With r²SCAN ΔSCF, we obtain for a complex of a sulfur substitutional on nitrogen and a beryllium substitutional on gallium in GaN (charge 0, atom: Be with 3 N at 1.75 to 1.76 Å and 1 S at 2.14 Å, part of the defect) (remark: such values missed their lab check, which had only other elements; functionals differ on Be's initial-state shifts) an initial-state part of the Be 1s shift (relative to Be on Ga's site at charge -1) of 0.44 eV and a final-state (screening) part of the Be 1s shift (relative to Be on Ga's site at charge -1) of -0.01 eV.
With r²SCAN ΔSCF, we obtain for a complex of interstitial oxygen and a beryllium substitutional on silicon in 4H-SiC in #186 (4H polytype, charge -2, on the Si site with 4 C at 1.89 to 1.90 Å, atom: Be with 1 O at 1.53 Å and 3 C at 1.86 to 1.87 Å, part of the defect) (remark: such values missed their lab check, which had only other elements; functionals differ on Be's initial-state shifts) an initial-state part of the Be 1s shift (relative to Be on Si's site at charge -2) of -0.34 eV and a final-state (screening) part of the Be 1s shift (relative to Be on Si's site at charge -2) of 0.30 eV.
Calculations on F on O's site next to interstitial H in wurtzite BeO in P63mc (charge 0, atom: Be with 1 F at 1.56 Å and 3 O at 1.62 Å, 1.6 Å from the defect) with r²SCAN ΔSCF (remark: such values missed their lab check, which had only other elements; functionals differ on Be's initial-state shifts) yield an initial-state part of the Be 1s shift (relative to the perfect crystal) of 0.26 eV and a final-state (screening) part of the Be 1s shift (relative to the perfect crystal) of 0.16 eV.
With r²SCAN ΔSCF, we obtain for Be on Al's site next to Te on As's site in zinc-blende AlAs in F-43m (charge 0, atom: Be with 3 As at 2.27 Å and 1 Te at 2.54 Å, part of the defect) (remark: such values missed their lab check, which had only other elements; one k-point can split like atoms by about 0.3 eV; functionals differ on Be's initial-state shifts) an initial-state part of the Be 1s shift (relative to Be on Al's site at charge -1) of 0.50 eV.